crystal, symmetry, system, theory, remark, result
aqueous-phase hydrolysis of the Si-O linkage by water in the Si(OH)F2-OSiH3 cluster representing SiO2, -, "microsolvated with 1 extra H2O, in neat H2O, associative (via adduct)", ωB97M-V/C-PCM//B3LYP-D4, this method missed its lab check, "product-complex free energy at 25 °C, referenced to the free reactants 21.8 kJ mol⁻¹"
W (wolfram), "Im-3m, cubic", V on W's site at the top of the slip by 1/2[11-1] on (112), PBEsol on r2SCAN geometries, not checked against measurements, "E_seg at the site nearest the fault plane, negative for binding 0.080 eV"
MgO, Fm-3m, "Ni on Mg's site, net spin 2 μB at charge 0 and 1 μB at charge -1", DFT-HSE06, "such barriers missed their lab check, and real ones can be far lower", "classical electron-capture energy barrier from the crossing of the configuration-coordinate curves, initial charge 0 0.02 eV; ΔE_b for e⁻ capture (Marcus), initial charge state 0 0.02 eV"
the gas-phase ion-pair formation e⁻ + SnH3(NMe2) → SnH3⁻ + NMe2⁺ (rearranged) + e⁻, -, -, CCSD(T)//ωB97X-D3(BJ), not checked against measurements, thermochemical threshold E_th(0 K) 6.47 eV
bare TiN(100), -, "O atom (in C9H21O3Ti; bonded to C and Ti, and to Ti of the surface; one of 3 alike) of the adsorbed product of the step Ti(OiPr)4 → Ti(OiPr)3* + OiPr*, coverage 0.86 per nm²", PBEsol ΔSCF on r2SCAN+rVV10 geometries, not checked against measurements; not fully relaxed in its magnetic state; the product may have lower forms; the hole is probably overscreened in this small cell, "core-level O 1s binding-energy shift (relative to O bonded to C and Ti in gaseous Ti(OiPr)4, after adding the adsorbate-free surface's work function) -1.17 eV"
A-lanthanum(III) oxide, -, "O_i defect, M_tot = 0 μ_B at q = 0, M_tot = 1 μ_B at q = -1, metastable state at q = -1", DD-r2SCAN, one charge is never the lowest (negative U); such values missed their lab check, "vertical defect-to-conduction-band transition energy, initial charge -1 1.62 eV"
GaSb, F-43m, "in tension along [100], other stresses relaxed", DFT-PBEsol, -, true stress σ at a tensile strain of 15% 8.82 GPa; true stress σ at a tensile strain of 17.5% 9.84 GPa; true stress σ at a tensile strain of 20% 10.6 GPa; true stress σ at a tensile strain of 22.5% 11.3 GPa; true stress σ at a tensile strain of 25% 11.7 GPa; true stress σ at a tensile strain of 27.5% 11.6 GPa
hydroxylated m-HfO2(001) slab with 7.6 bridge-bonded OH per nm² of surface, -, "surface Hf atom (bonded to 6 O, and to Cl of the adsorbate; 1.1 Å below the adsorbate-free surface's top heavy atom; one of 2 alike) beside reacted AlCl3 (split into AlCl2 (on Hf and O) and Cl (on Hf)), θ = 0.95 nm⁻²", PBEsol ΔSCF on r2SCAN+rVV10 geometries, "its lab check passed, but had no case like this; other products may be lower; less sure for a transition metal in a compound", E_B(Hf 4f7/2) − E_B(substrate Hf 4f7/2) -0.03 eV
underdense amorphous InGaZnO4 of density 4.75 g/cm³, -, "Zn atom (bonded to 4 O; 3.20 Å from the defect) at two interstitial H from a split H2 (charge 0; as one H on metal and a hydroxyl; the metals nearest to either H are Zn at 1.9 Å, In at 1.9 Å, Ga at 2.4 Å, In at 2.5 Å and Zn at 3.2 Å)", DFT-r2SCAN, such values missed their lab check; a learned potential made the glass, QCC C_Q for Zn-67 34.2 MHz; η (EFG) 0.25
Co(CO)3(NO)* → Co(CO)3* + NO* on Co/Si-terminated CoSi(100) with 13.7 Si/nm² preadsorbed, -, A = 1.17 nm², harmonic transition-state theory on rev-vdW-DF2, "this method missed its lab check on clean surfaces' barriers; an adsorbed state may be short-lived; the surface itself rearranges; may be too fast, as any rise to the separated fragments isn't counted", log10 of the forward rate constant in s⁻¹ at 200 °C 8.9; log10 of the forward rate constant in s⁻¹ at 300 °C 9.6; log10 of the forward rate constant in s⁻¹ at 400 °C 10.1
m-zirconium oxide, -, "substitutional vanadium on the zirconium site, charge 0, spin 1/2, about C1 symmetry, nucleus: O with 1 V at 1.90 Å and 2 Zr at 2.09 to 2.10 Å, 1.9 Å from the atom with the most spin", DFT-HSE06, -, p-orbital spin population in the atom's PAW sphere -0.007 electrons
OsSi (osmium monosilicide), "Pm-3m, cubic", "free-standing 0.76 nm thick (111) film, 9 atomic planes thick, silicon outermost on each side", PBEsol on rescaled r2SCAN geometries, -, Fermi-level DOS per atom 0.429 states/(eV atom)
added Ag atom in a-GeSe, -, "q = -1, midgap Fermi level, mean over the most stable site in each supercell", HSE06 on r2SCAN geometries, not checked against measurements; a learned potential made the glass, solution energy relative to an isolated Ag atom -2.29 eV
gas-phase EI fragmentation pathway ZrCl3(NCO) + e⁻ → [ZrCl3]⁺ + NCO + 2e⁻, -, -, CCSD(T)//ωB97X-D3(BJ), not checked against measurements, thermochemical threshold E_th(0 K) 12.95 eV
"Al(CH3) on CoAl(110), Al/Co-terminated, precovered with Al(CH3) at 7.7 nm⁻²", -, A = 0.91 nm², optB88-vdW//rev-vdW-DF2, the same calculation in rev-vdW-DF2 missed its lab check on clean surfaces, "formation energy relative to Al(s), CH4(g) and H2(g) -0.08 eV; adsorption energy relative to that on the clean surface (positive = destabilized) 0.93 eV"
amorphous oxide with a metal composition of In:Ga:Zn = 2:3:1, -, "O atom (bonded to 3 Ga at 1.85 to 1.94 Å), quenched structure 5, no defects", LAK on r2SCAN geometries, such values missed their lab check; a learned potential made the glass, C_Q (e²qQ/h) of ¹⁷O 6.23 MHz
h-boron nitride, "P63/mmc, hexagonal", "(O_N–B_N) defect complex, at the measured lattice, charge 0, spin 1/2, about C1 symmetry, nucleus: N with 3 B at 1.44 to 1.45 Å, 3.27 Å from the atom with the most spin, the lower in isotropic coupling's size of 2 such", r2SCAN on HSE06 geometries, in a test radical the isotropic part was over 25% off the all-electron value, isotropic part of the nitrogen-14 hyperfine tensor 3.61 MHz; dipolar hyperfine coupling T of ¹⁴N (A∥ = A_iso + 2T) 0.88 MHz
"Sb_n (n = 3) on O-precovered Ru(0001) (¼ ML O in hcp hollows, 2×2 periodicity)", -, "most favorable adsorption geometry found, cluster unreacted with the surface", RPBE, the same calculation in r2SCAN+rVV10 missed its lab check; rests on an intact structure that is metastable against reacting with the surface, detachment energy of one atom to an isolated adatom 0.02 eV
"cleavage of fluorine from surface-bound AlF3, with AlF2 and F both staying adsorbed, on Ni2Al3(10-11) terminated by aluminum", -, -, harmonic transition-state theory on RPBE//rev-vdW-DF2, -, log10 of the forward rate constant in s⁻¹ at 200 °C 5.6; log10 of the forward rate constant in s⁻¹ at 300 °C 6.9; log10 of the forward rate constant in s⁻¹ at 400 °C 7.9; log10 of the backward rate constant in site⁻¹ s⁻¹ at 300 °C and unit coverages 8.8; log10 of the reaction probability per incident gas molecule at 300 °C 0.0
clean (10-10)-oriented GaN surface, -, "Mo atom (bonded to 6 F, and to N of the surface) of intact adsorbed MoF6, θ = 1.01 nm⁻²", r2SCAN+rVV10, -, Mo-F bond length (min) 1.82 Å; d_max(Mo–F) 2.12 Å; Mo–N bond length to the surface 1.87 Å; z − z(top heavy atom of the adsorbate-free surface) 1.9 Å
non-crystalline Ga-Zn oxide of metal composition Ga:Zn = 5:1, -, "O atom (bonded to 3 Ga; 3.64 Å from the defect) at an O vacancy (charge +2; the missing O was bonded to 3 Ga; nearest metals Ga at 1.9 Å, Ga at 2.6 Å, Ga at 2.8 Å, Ga at 3.0 Å and Ga at 3.0 Å)", HSE06 on r2SCAN geometries, such values missed their lab check; a learned potential made the glass; includes a lasting rearrangement of the glass, C_Q (e²qQ/h) of ¹⁷O 6.06 MHz
the reaction SiI2OH* → SiI2* + OH* on Si-terminated hexagonal MoSi2(10-11), -, -, RPBE//rev-vdW-DF2, not checked against measurements; the surface itself rearranges, "surface reaction energy ΔE, each adsorbate in its own cell -0.22 eV"
gaseous In(tBu)3, -, name: tris(tert-butyl)indium, G0W0@ωB97X-D3(BJ)//ωB97X-D3(BJ), -, "vertical ionization energy from occupied level 1 (counted from the HOMO, degenerate levels as one) 7.8 eV"
α-cristobalite SiO2(101) with 4.9 single silanols per nm², -, "C atom (in C4H11HfO3; bonded to 2 H, O and C; one of 2 alike) of the adsorbed product of the step O-Hf(OEt)3* + H2O → O-Hf(OH)(OEt)2* + EtOH (earlier: Hf(OEt)4 monomer binds at O-H and loses OEt as EtOH), coverage 0.61 per nm²", PBEsol ΔSCF on r2SCAN+rVV10 geometries, not checked against measurements; the product may have lower forms, "core-level C 1s binding-energy shift (relative to C bonded to 2 H, O and C in gaseous Hf(OEt)4) -0.12 eV"
"bare tetragonal SrTiO3(001), SrO-ended", -, "ordered monolayer of the phosphonic acid C18H39O3P (R-PO(OH)2 → RPO3H* + H*, R = octadecyl, H* on a surface anion), 4.95 molecules per square nanometre, with 3 in the computational cell", r2SCAN+rVV10 on rev-vdW-DF2 geometries, not checked against measurements, SAM formation energy per molecule vs the unfunctionalized surface and gas-phase precursor (negative if exothermic) -4.43 eV
CpRu(CO)2(C2H5) + CH3CH2OH gas-phase protolysis to Ru(CH3CH2O)(C2H5)(CO)2 + CpH, -, -, ωB97X-D3(BJ), -, activation entropy at 298 K and 1 bar relative to the separated reactants on the singlet surface -176.5 J/(mol K); ZPE(TS) − ΣZPE(isolated reactants) for the singlet path -9.4 kJ mol⁻¹
the aqueous cleavage of the Ge-Ge bond of Ge(OH)2F-GeH3 (a cluster model of germanium) by OH⁻, -, "3 further explicit waters, etchant at 1 mol/L, associative path", ωB97M-V/SMD//B3LYP-D4, this method missed its lab check, "ΔG(INT3) vs. separated reactants (bond broken, new group on the center, 25 °C) 57.2 kJ mol⁻¹; Gibbs free energy of the fourth transition state (H transfer) relative to the separated reactants at 25 °C 58.9 kJ mol⁻¹; product-complex free energy at 25 °C, referenced to the free reactants -37.5 kJ mol⁻¹"
gas-phase dissociative ionization e⁻ + Ti(NHMe)(NMe2)3 → Ti(NHMe)(NMe2)2 + NMe2⁺ (rearranged) + 2 e⁻, -, -, r2SCAN-D4//ωB97X-D3(BJ), not checked against measurements, thermochemical threshold E_th(0 K) 9.29 eV
a single Cu adatom on Al(111), -, -, RPBE, the same calculation in r2SCAN+rVV10 missed its lab check on barriers, minimum activation energy for surface diffusion by hopping 0.043 eV
non-crystalline In-Ga oxide of metal composition In:Ga = 1:1, -, "O atom (bonded to 2 In and 1 Ga; 2.90 Å from the defect) at an O vacancy holding one H (charge +1; as H on metal; the missing O was bonded to 1 In and 2 Ga; nearest metals Ga at 1.9 Å, In at 2.3 Å, Ga at 2.8 Å, In at 3.5 Å and In at 3.6 Å)", LAK on r2SCAN geometries, such values missed their lab check; a learned potential made the glass, C_Q (e²qQ/h) of ¹⁷O 2.97 MHz
NiGe (nickel monogermanide), "Pnma, orthorhombic", "structure type MnP, lattice parameters b < a < c, [100] tensile test under uniaxial stress conditions", DFT-r2SCAN, -, [010] lateral strain at a longitudinal tensile strain of 1% -0.6 %; [010] lateral strain at a longitudinal tensile strain of 2.5% -1.8 %; [010] lateral strain at a longitudinal tensile strain of 5% -3.8 %; [010] lateral strain at a longitudinal tensile strain of 7.5% -5.8 %; [010] lateral strain at a longitudinal tensile strain of 10% -7.9 %; [010] lateral strain at a longitudinal tensile strain of 12.5% -9.9 %
bare NiAl(110), -, "ordered monolayer of the carboxylic acid C11H5F17O2 (R-COOH → RCOO* + ½ H2, R = 1H,1H,2H,2H-perfluorodecyl), 3.46 molecules per nm², 2 per cell", rev-vdW-DF2, this kind of calculation missed its lab check, "monolayer thickness d between the uppermost atoms of the uncoated substrate and of the molecules, neglecting H 14.4 Å"